Simulation summary

When a surface Cu atom (bonded to 9 Cu, and to Al of the adsorbate; 0.1 Å below the adsorbate-free surface's top heavy atom) beside intact adsorbed Al(OMe)3 on clean Cu(111) (coverage 1.14 per nm²) is calculated with r2SCAN ΔSCF on r2SCAN+rVV10 geometries (remark: its lab check passed, but had no case like this), the E_B(Cu 2p3/2) (E_F = 0, calibrated to one experimental line) is 932.97 eV, the E_B(Cu 2p3/2) − E_B(substrate Cu 2p3/2) is 0.17 eV, the Cu 2p3/2 CLS in the initial-state approximation, relative to the substrate peak is 0.21 eV and the final-state contribution to the Cu 2p3/2 core-level shift relative to the substrate peak is -0.04 eV.

When the N-Sc pair (NO–ScHf) in o-hafnium dioxide in Pca2₁, orthorhombic (in its lowest form at each charge) is calculated with HSE06 hybrid DFT (remark: the supercell may bias an open shell's anisotropy; its two charges lie on unlike sites or axes; not checked against measurements), the defect level E(+2/+1) − E_v, hydrostatic strain with ΔV/V₀ = -1.5% is 1.971 eV, the defect level E(+2/+1) − E_v, hydrostatic strain with ΔV/V₀ = +1.5% is 1.942 eV, the ε(+2/+1) − E_VBM at -2% biaxial (001) strain is 1.846 eV, the ε(+2/+1) − E_VBM at +2% biaxial (001) strain is 2.074 eV, the ε(+2/+1) − E_VBM under [100] uniaxial stress at -1% strain is 1.924 eV and the ε(+2/+1) − E_VBM under [100] uniaxial stress at +1% strain is 1.983 eV.

We ran r2SCAN meta-GGA on P diffusion along the (11-21)[1-100] symmetric tilt grain boundary in hcp Ru (remark: this method missed its lab check) and found that its energy of substitutional P above the most favourable P configuration there is 0.00 eV, its energy of the P_Ru–V_Ru pair relative to the most stable P state there is 1.45 eV and its energy difference between the P interstitial or interstitialcy and the most stable state of P there is 2.66 eV.

When F on O's site next to Y on Zr's site in monoclinic ZrO2 in P21/c (in its lowest form at each charge) is calculated with HSE06 hybrid DFT (remark: not checked against measurements), the algebraically smallest eigenvalue of P_ij, the elastic dipole tensor, in the 0 charge state (positive if the crystal expands) is 5.0 eV, the middle principal value of the elastic dipole tensor P_ij at q = 0 (positive = expands the crystal) is 8.1 eV and the highest principal component of the elastic dipole tensor, P_max (charge state 0, positive for expansion of the host) is 11.6 eV.

We ran DD-r2SCAN on the Si-vacancy pair (SiGa–VIn) in indium gallium zinc oxide in P2/m, monoclinic (with its cations ordered, on the In site with 6 O neighbours at a mean 2.19 Å, net spin 2 μB at charge +2 and 1 μB at charge +1) (remark: the same atoms are lower as another defect; such barriers missed their lab check, and real ones can be far lower) and found that its electron capture barrier from Marcus theory (initial charge state +2) is 0.55 eV, its classical barrier for hole capture at charge state +1 (configuration-coordinate diagram) is 0.00 eV and its Marcus barrier for valence-band hole capture by the +1 charge state is 0.00 eV.

We ran HSE06 hybrid DFT on the Zn-Fe pair (Zn_Si–Feᵢ) in elemental silicon-I (in its lowest form at each charge) and found that its relaxation volume of the defect with charge -1, electron chemical potential at the VBM is 6.2 Å^3, its relaxation volume ΔV_rel of the -1 charge state, Fermi energy at the conduction band edge is 9.1 Å^3, its slope of defect formation energy vs. (001) biaxial tensile strain, charge state -1, Fermi level at VBM is -48 meV/%, its strain derivative of the defect formation energy for uniaxial stress along [110] (tensile strain positive), charge state -1, E_F at the VBM, minimum over defect orientations is -31 meV/% and its max. dE_f/dε over orientations (uniaxial stress ∥ [110], tensile ε > 0, q = -1, E_F = E_VBM) is -13 meV/%.

When Sc impurity in tungsten semicarbide in P-31m, trigonal (rich limits set by the pure elements or spontaneous vacancies, ignoring other compounds) is calculated with PBEsol on r2SCAN geometries (remark: the same calculation in r2SCAN missed its lab check), the equilibrium activation energy Q for diffusion via W vacancies in the W-rich limit, measured from its lowest-energy site is 5.08 eV and the equilibrium activation energy Q for diffusion via W vacancies in the C-rich limit, measured from its lowest-energy site is 4.97 eV.

We ran HISS on a regular O atom (as a self-trapping site) near the interface of amorphous Al2O3 on amorphous InGa3Zn2O8 (1.9 Å into the amorphous Al2O3 from interface 2, at a site bonded to 2 Al) (remark: one site in one model; shallow levels aren't counted) and found that its lowest-formation-energy charge state with the Fermi level at the valence band edge of amorphous InGa₃Zn₂O₈ is 2 e and its stable defect charge for the Fermi level at the bottom of the conduction band of amorphous InGa₃Zn₂O₈ is 0.00 e.

We ran r2SCAN meta-GGA on interstitial Ge in amorphous Ti₃₈B₂₅N₃₇ (relaxed from the largest voids, mean over sites) (remark: a learned potential made the glass) and found that its QTAIM charge of Ge at the equilibrium position is 0.11 e, its QTAIM atomic volume of Ge at the equilibrium position is 16.6 Å^3, its m_Ge at the local minimum is 0 μ_B and its minimum interatomic distance to Ge at its resting site is 2.01 Å.

We ran r2SCAN on r2SCAN+rVV10 geometries on the adsorbed product of the step O-H* + Ni(acac)2 → O-Ni(acac)* + Hacac on OH-terminated α-cristobalite SiO₂(101) bearing 4.9 single Si–OH groups per square nanometer (coverage 0.61 per nm²) (remark: the product may have lower forms) and found that its ΔE_vac (adsorbate-covered minus adsorbate-free surface) is -0.65 eV.

We ran RPBE//rev-vdW-DF2 on SiCl₄* → SiCl₃* + Cl* on Ni/Si-terminated NiSi(111) with 1.9 acac per nm² (1.54 nm² cell, acac: acetylacetonate) (remark: the barrier may be too low, as DFT didn't follow the whole path) and found that its E_a,app (from the gas-phase reactant) is 1.12 eV.

We ran r2SCAN+rVV10 on one triplet O2 molecule in a-La₂Si₂O₇ (at one cell's lowest site, centred 2.67 Å from the nearest atom of the undisturbed glass, closest contact O to O 2.65 Å) (remark: not checked against measurements; a learned potential made the glass; the search can miss sites where the gas takes an electron or reacts) and found that its E_sol (vs. free gas, < 0 if bound) is -0.15 eV and its change in zero-point energy on dissolution is 0.04 eV.

We ran r2SCAN+rVV10 on r2SCAN geometries on the recoil ejection of O from the surface of initially bare Ge(100), with buckled dimers (p(2×2)), then modified (added O: 3.1 per nm²) (kick along the outward normal to the O atom, which has 2 O-Ge bonds to the surface and lies 0.13 Å below the highest atom, 1.28 nm² cell at 0 K) (remark: the same calculation in r2SCAN missed its lab check on differences between elements' cohesive energies) and found that its energy cost of removing a neutral oxygen atom with all atomic positions fixed is 6.91 eV.

We ran r2SCAN-D4/SMD//B3LYP-D4 with no outer waters and a literature proton hydration energy on the 0/−1 couple [CeF₄(H₂O)₄]/[CeF₄(H₂O)₃]⁻ in water, with H₂O released (remark: the same calculation in ωB97M-V/SMD missed its lab check; the method's mean absolute error on like measurements is 0.26 V; Ce's f orbital was held fixed, which can move it by several kJ/mol) and found that its standard reduction potential vs. SHE is -0.41 V.

When an O atom (bonded to 2 Ga; 2.94 Å from the defect) at interstitial H (charge +1; as a hydroxyl; nearest metals In at 2.5 Å, In at 2.6 Å, In at 2.7 Å, Ga at 2.8 Å and Ga at 2.8 Å) in amorphous InGaO_x (In/Ga = 1/1) is calculated with HSE06 on r2SCAN geometries (remark: such values missed their lab check; a learned potential made the glass; includes a lasting rearrangement of the glass), the ¹⁷O quadrupolar coupling constant C_Q is -5.79 MHz.

When the gas-phase dissociation Zn(dmp)2 → Zn(dmp) + dmp (dmp: 3-dimethylaminopropyl) is calculated with PBE0-D3(BJ)//ωB97X-D3(BJ) (remark: not checked against measurements), the ΔE_diss(0 K) is 3.18 eV.

When GaN (wurtzite), Ca content 8.33% and Zr content 8.33% of cation sites ((0001) film at +2% biaxial strain, one quasi-random Ga40Ca4Zr4N48 cell, uniform polarization reversal through the layered hexagonal structure) is calculated with HSE06 on r2SCAN+rVV10 geometries, the calculated VBM–CBM gap (at the transition state) is 2.53 eV.

When a substitutional Hg impurity (HgC) in cubic diamond (carbon) (charge -1, spin 1/2, about C3v symmetry, nucleus: C with 4 C at 1.52 to 1.55 Å, 5.39 Å from the atom with the most spin, mean of 3 alike) is calculated with r2SCAN on HSE06 geometries, the site spin magnetisation (Voronoi-cell integration) is 0.012 electrons.

We ran rev-vdW-DF2//r2SCAN+rVV10 on the reaction Al(CH3)* + F* + Al(CH3)3(g) → Al(CH3)2* + AlF(CH3)2(g) at a top Al atom (originally bonded to 6 F) on α-AlF3(01-12) at its sixfold site (1.92 nm² cell) (remark: not checked against measurements) and found that its ΔE_uptake of the ligand is 0.84 eV.

We ran LAK on r2SCAN geometries on a Ga atom (bonded to 4 O; 2.66 Å from the defect) at interstitial H (charge -1; as a hydroxyl; nearest metals Ga at 2.2 Å, Zn at 2.5 Å, Ga at 2.5 Å, Ga at 2.7 Å and Ga at 3.1 Å) in amorphous GaZnO_x (Ga/Zn = 5/1) (remark: such values missed their lab check; a learned potential made the glass; metals trap two of the electrons; includes a lasting rearrangement of the glass) and found that its ⁷¹Ga quadrupole coupling constant (C_Q) is 16.0 MHz.

We ran binary-encounter-Bethe (BEB) theory on G0W0 levels//ωB97X-D3(BJ) on gaseous SiMe2(NCO) (name: (isocyanato)dimethylsilicon) (remark: not checked against measurements) and found that its Maxwell-averaged electron ionisation rate coefficient ⟨σv⟩ at T_e = 2 eV is 4.1e-16 m³/s, its Maxwell-averaged electron ionisation rate coefficient ⟨σv⟩ at T_e = 3 eV is 2.9e-15 m³/s, its Maxwell-averaged electron ionisation rate coefficient ⟨σv⟩ at T_e = 5 eV is 1.8e-14 m³/s and its Maxwell-averaged electron ionisation rate coefficient ⟨σv⟩ at T_e = 10 eV is 9.6e-14 m³/s.

We ran r2SCAN+rVV10 on one H2O molecule in a-ZrSiO₄ (at one cell's bottleneck, in a ring of 4 Zr, 3 Si and 7 O atoms, centred 1.6 Å from the nearest atom of the undisturbed glass, closest contact H to O 1.71 Å, at the transition state) (remark: a learned potential made the glass; for the intact gas, which may also react with the glass) and found that its rigid-host harmonic ω_max of the guest is 3770 cm⁻¹, its 2nd highest harmonic frequency of the guest (host atoms fixed) is 3300 cm⁻¹, its ω_harm of the guest (3rd highest mode, fixed host) is 1620 cm⁻¹, its 4th highest harmonic frequency from the guest-only partial Hessian is 800 cm⁻¹, its 5th highest harmonic frequency from the guest-only partial Hessian is 620 cm⁻¹ and its 6th highest harmonic frequency from the guest-only partial Hessian is 530 cm⁻¹.

When Mg on Si's site next to interstitial C in 4H-SiC in P63mc (4H polytype, charge -1, spin 1/2, on the quasi-cubic site of Si, about Cs symmetry, nucleus: Mg with 5 C at 2.05 to 2.22 Å, part of the defect, 2.22 Å from the atom with the most spin) is calculated with PBEsol on HSE06 geometries, the ²⁵Mg nuclear quadrupole coupling constant is 16.1 MHz and the site spin magnetisation (Voronoi-cell integration) is 0.002 electrons.

When AB-type thermal RuAl ALD on Al/Ru-terminated RuAl(110) with RuCl₄ as pulse A and AlH₃(N(CH₃)₃) as pulse B (doses: 10 Pa for 2 s then 100 Pa for 10 s, with 5 s purges) is calculated with a mean-field microkinetic model on rev-vdW-DF2 (worse than guessing on published processes) (remark: this model missed its lab check; growth from the precursor alone may be false; some by-products' volatility is assumed; by-products leave only because the model's crowding weakens their binding; the cycles deposit an excess of the co-reactant's metal, off the film's composition, with solid C favoured; the amount may depend on the film's assumed reach; the co-reactant alone keeps depositing its own metal; the outcome rests on a by-product's vapour pressure, which is very unsure; the cycles swing, perhaps falsely, and their mean is taken), the net areal density of Al atoms added per cycle at 200 °C is 180 atoms/nm² and the net areal density of Ru atoms added per cycle at 200 °C is 2.0 atoms/nm².